Computed values

formula	system	functional	remark	result
near-interface O vacancy with 2 incorporated H atoms in an amorphous Al2O3/bixbyite In2O3(001) stack	depth in a-Al2O3 = 0.1 Å, relative to interface 1	TASK	one site in one model; a metastable level in HSE06; the passivant doesn't stay bonded at the defect; includes a wider rearrangement of the stack; its depth differs with its charge; the same calculation in HSE06 missed its lab check	transition level above valence band of bixbyite In2O3 (+3/+2) 1.97 eV
the reaction C2H2* → 2 CH* on Rh(111) precovered with 4.0 I per nm²	1.01 nm² cell	optB88-vdW//rev-vdW-DF2	the same calculation in rev-vdW-DF2 missed its lab check on clean surfaces' barriers; only an estimate, as no saddle converged; the clean surface's value is doubtful	energy of the transition state less that on the clean surface, both relative to the gas 0.42 eV